First-principles data

compound & system & theory & remark & result \\
\hline
carbon at the Σ3 (110) twist boundary in body-centered cubic tungsten & areal solute density 1/0.85 nm⁻² & PBEsol & only its sign in r2SCAN was checked against measurements & ΔW$_{sep}$ per solute atom (Rice-Wang), solute at the most stable site of either fracture surface, negative for embrittlement -0.60 eV \\
the reaction Ni(Me-amd)2* → Ni(CH3NC(CH3)NCH2)(Me-amd)* + H* on Ni/Si-terminated NiSi(010) (axes b < a < c) & Me-amd: N,N'-dimethylacetamidinate & r2SCAN+rVV10//rev-vdW-DF2 & this method puts whole depositions too far uphill; the surface itself rearranges & energy change of the surface reaction, each species adsorbed on its own -0.44 eV \\
Zn$_{2}$SnO$_{4}$ (P$_{4122}$) with 3.12% of the Zn atoms replaced by Zr (7.7×10²⁰ cm⁻³) & dopants: neutral and periodic, site neighbors: 6 O, lattice: undoped r2SCAN, site symmetry: 2, SOC: off & r2SCAN & the same calculation in HSE06 missed its lab check; another form is close in energy, and other methods may prefer it & computed host band gap change from the same number of free electrons alone (jellium countercharge, no dopant atoms) -0.021 eV; blue shift of the absorption edge of the undoped host at the same electron concentration in jellium 1.361 eV; electron optical effective mass (undoped host, same electron concentration, jellium background) 0.469 m0; intraband plasma frequency of the pure host at equal electron doping with a homogeneous neutralizing background 2.13 eV \\
the reaction IrCl(CO)3* → Ir(CO)3* + Cl* on Si-terminated IrSi(011) (axes b < a < c) precovered with 19.1 Ir per nm² & 1.57 nm² cell & r2SCAN+rVV10//rev-vdW-DF2 & the same calculation in rev-vdW-DF2 missed its lab check on clean surfaces' barriers; the clean surface's value is doubtful; it binds differently on the clean surface; the top lies below the separated reactants or products & transition-state destabilisation relative to the clean surface, both energies referenced to the gas (positive = less stable) -0.74 eV \\
4H-SiC & complex formed by an O-on-C substitution and a C vacancy defect, C(h) and C(k) sites, total magnetization 1 μ_B (q = +3) and 0 μ_B (q = +2) & r2SCAN & one charge is never the lowest (negative U); the pair isn't bound at some charges; one charge would lose its carrier to a band; such values missed their lab check & reorganisation energy λ for q = +3, starting at the q = +2 equilibrium geometry 0.49 eV; Huang-Rhys parameter for charge state +3, from the relaxed geometry of charge state +2 10; ħΩ (charge +3, +3/+2 configuration coordinate) 43 meV; reorganisation energy λ for q = +2, starting at the q = +3 equilibrium geometry 0.55 eV; Huang-Rhys parameter for charge state +2, from the relaxed geometry of charge state +3 10; ħΩ (charge +2, +3/+2 configuration coordinate) 49 meV \\
hydroxylated monoclinic HfO2(-111), with 2.3 terminal OH and 2.3 bridging OH per nm² & N atom (bonded to 2 C and W, and to Hf of the surface; one of 2 alike) of intact adsorbed W(NtBu)2(NMe2)2, coverage 0.57 per nm² & r2SCAN on r2SCAN+rVV10 geometries & at best metastable, as a reacted form is lower & ground-state Bader charge of N -1.29 e; Bader charge of N with the core hole (hole charge included) -1.21 e; Bader electron gain ΔN of the adsorbate in response to core ionization (overestimates the transferred charge) 0.19; CLS_max − CLS_min for N 1s over like atoms (initial state) 0.19 eV \\
a-Al$_{2}$O$_{3}$ (7.2 OH/nm²) & band of the bend of OH bonded to two Al (the 3rd highest in wavenumber of 4 such; one mode per cell) at the reacting site after the step O-H* + HfCl4 → O-HfCl3* + HCl, 1.1 nm² supercell & rev-vdW-DF2 & not checked against measurements; one small patch, and a learned potential made the glass; other bonds also changed, which the equation doesn't show; the product may have lower forms & IR intensity per cell with the field normal to the surface 31 km/mol \\
Mg in place of one Si atom 5.1 Å below the Si-terminated C49-TiSi2(021) surface & axes a < c < b & r2SCAN+rVV10 on rescaled rev-vdW-DF2 geometries & the same calculation in rev-vdW-DF2 missed its lab check on pure metals; the real surface would probably be partly covered by its own adatoms & ΔE$_{sub}$ (Mg from Mg(s), Si to Si(s)) 1.17 eV \\
C diffusion along the coincidence interface of Cu(111) with two sheets of 2H-MoS2 & coincidence-site match of 19:12 surface cells, θ = 6.6°, MoS$_{2}$ strain -0.2%, -0.2% & RPBE+D4 & the same calculation in r2SCAN missed its lab check; an idealized interface & energy of C in the substitutional position above its ground-state configuration there 0.55 eV; ΔE(C_i) relative to the most stable C state there 0.00 eV \\
β-PbF2(111) & reaction Pb(Me2amd)* + F* + H(Me2amd)(g) → Pb(Me2amd)2* + HF(g) (Me2amd = N,N'-dimethylacetamidinate) at a top Pb atom (originally bonded to 7 F), 1.35 nm² cell & HSE06-D3(BJ)//r2SCAN+rVV10 & not checked against measurements; may include a rearrangement of the surface & reaction energy ΔE for taking up the ligand 0.57 eV \\
amorphous In-Ga oxide (In:Ga = 1:2) & O atom (neighbours Ga at 1.78 Å (which has 4 O), In at 1.97 Å (4 O); 2.92 Å from the defect) at an O vacancy (charge 0; the missing O was bonded to 2 In and 1 Ga; nearest metals In at 1.8 Å, Ga at 1.8 Å, In at 2.5 Å, Ga at 3.6 Å and Ga at 3.6 Å) & r2SCAN with a full core hole & such values missed their lab check; a learned potential made the glass & O K-edge XAS onset shift vs. the same atom in the defect-free structure -0.42 eV; O K-edge absorption centroid shift relative to the same atom without the defect 0.23 eV \\
rutile SnO$_{2}$ & N-on-O substitution, overall spin moment 2 μB when the defect charge is +3, 1 μB when it is +2 & HISS + one-dimensional multiphonon theory with HSE06 coupling & it has rearranged away from the named sites; one charge is never the lowest (negative U); other routes probably dominate; depends on where the coupling is taken; such values missed their lab check badly, and real capture can be far faster & direct nonradiative multiphonon electron capture cross section at T = 300 K, initial charge state +3 7.5e-16 cm² \\